Computed values

Within DFT (PBEsol), Hg2SbI (space group P-6m2, #187) (at a pressure of 0.5 GPa) is found to have a theoretical energy band gap of 0.0 eV.
Within HSE06@PBE, BaAl2HfO6 (space group Imm2, #44) is found to have a theoretical energy band gap of 5.7 eV.
SrAg5 (space group P6/mmm, #191) was studied in DFT (PBE), where its theoretical energy band gap equals 0.0 eV.
ε-iron monosilicide (-2% (111) biaxial strain) was studied in DFT (LDA) (remark: doubtful: the gap is so narrow that the bands may be crossed or inverted), where its theoretical energy band gap equals 0.1 eV. Measurements on unstrained FeSi (B20 (ε), P213) find a band gap of 0.05 eV.